With DFT-PBEsol, we obtain for C15 ZrMo2 (under biaxial strain of +2.4% in the (001) plane) an electron-phonon resistivity at 300 K of 13.8 μΩ·cm.
Calculations on AlB2-type yttrium diboride with DFT-r2SCAN yield a density of states N(E) averaged over approximately E_F ± 0.2 eV of 0.286 states/eV per atom, an average band velocity magnitude at E_F of 6.517 10⁵ m/s, an unscreened plasma energy averaged over polarisation directions of 5.206 eV, an in-plane Drude plasma frequency of 5.407 eV, a c-axis unscreened plasma energy of 4.777 eV and a ρ_0λ averaged over transport directions of 12.22 10⁻¹⁶ Ω m².
Calculations on Zr4CN3 in P4/mmm with WC yield a calculated band gap of 0.00 eV.
Calculations on B1 niobium(IV) carbide with DFT-PBEsol yield a density of states N(E) averaged over approximately E_F ± 0.2 eV of 0.361 states/eV per atom, an average band velocity magnitude at E_F of 8.164 10⁵ m/s, an unscreened plasma energy averaged over polarisation directions of 7.580 eV and a ρ_0λ averaged over transport directions of 7.063 10⁻¹⁶ Ω m².